Computed values

hybrid DFT (HSE06) gives Mn on Al's site in wurtzite AlN [P63mc] (charge +2, spin 1, about C3v symmetry, nucleus: Al with 4 N at 1.89 Å, 5.02 Å from the atom with the most spin) (remark: the isotropic part lacks core polarization) an aluminum-27 A-tensor principal value closest to zero of -0.34 MHz, an aluminum-27 A-tensor principal value ranked second by magnitude of -0.78 MHz and an aluminum-27 A-tensor principal value with the largest magnitude of -0.78 MHz. hybrid DFT (HSE06) predicts that Mo on Al's site in α-Al2O3 [R-3c] (charge +1, spin 1, about C1 symmetry, nucleus: Al with 6 O at 1.83 to 1.99 Å, 3.54 Å from the atom with the most spin, mean of 2 alike) (remark: the isotropic part lacks core polarization) has an aluminum-27 A-tensor principal value closest to zero of 5.21 MHz, an aluminum-27 A-tensor principal value ranked second by magnitude of 5.30 MHz and an aluminum-27 A-tensor principal value with the largest magnitude of 7.72 MHz.